Calculations on a single Cu adatom on a single pseudomorphic layer of Ag on Mo(110) with r2SCAN+rVV10 (remark: the clean slab's structure differs between functionals; the added element's arrangement is assumed) yield a dTS(ad–Ag), shortest, lowest-barrier hop of 2.46 Å, a height h at the TS of the most favorable hop, above the top atom of the clean surface of 1.92 Å, a QTAIM (Bader) charge at the saddle point of the lowest-barrier hop of 0.04 e and a Hirshfeld spin moment (absolute value) of the diffusing adatom at the top of the lowest hopping barrier of 0.00 Bohr magnetons.
With HSE06 ΔSCF on r2SCAN geometries, we obtain for an O atom (of a hydroxyl; neighbours Zn at 2.03 Å (which has 4 O), In at 2.14 Å (6 O), In at 2.44 Å (6 O); H at 0.973 Å; 0.97 Å from the defect) at interstitial H (charge +1; as a hydroxyl; nearest metals Zn at 2.4 Å, In at 2.6 Å, In at 2.6 Å, Ga at 2.9 Å and Ga at 3.0 Å) in amorphous In-Ga-Zn oxide (In:Ga:Zn = 1:2:1) (remark: a learned potential made the glass; without the cell's charged background, about 0.2 eV higher per unit of positive charge) an O 1s chemical shift in binding energy, referenced to the average of all O sites in the defect-free film of 1.00 eV.